Simulation summary

According to r²SCAN, tetragonal Al$_3$PSb$_2$ (I-4m2, tetragonal) (under biaxial strain of -1% in the (110) plane) (remark: without LO-TO splitting) has a highest phonon wavenumber at q = 0 (without LO–TO splitting) of 391 1/cm.
According to HSE06, SnGe6Si (I-4) (+1% biaxial strain in the (001) plane) has an atomic volume of 24.2 A^3/atom.